Simulation summary

N on O's site in amorphous InGaZnO4 of low density (5.53 g/cm³), at an O site originally bonded to Ga at 1.81 Å, Ga at 1.90 Å, In at 2.14 Å / DD-PBE0 (remark: a learned potential made the glass; not checked against measurements, and a related check on crystals missed; one site in one model) / reaction energy of filling the O vacancy (negative if favourable) (from ½N2, charge 0 when empty and -1 when filled, Fermi level at the conduction band minimum): 0.22 eV / reaction energy of filling the O vacancy (negative if favourable) (from ½N2, charge +2 when empty and -1 when filled, Fermi level at the conduction band minimum): -0.34 eV